compound & space group & case & method & surface energy [J m⁻²] \\
\hline
Sr5La6Nb4O24 & I41/a & (100) surface & r2SCAN meta-GGA & 1.02 \\
rhombohedral Sr3(BO3)2 (strontium orthoborate) & R-3c & (0001)-oriented surface & r2SCAN meta-GGA & 0.60 \\
orthorhombic LiAu2Si (101) surface & Pnma & - & r2SCAN meta-GGA & 0.71 \\
triclinic Ti7Ta8RuC16 (013) surface & P-1 & - & r2SCAN meta-GGA & 1.69 \\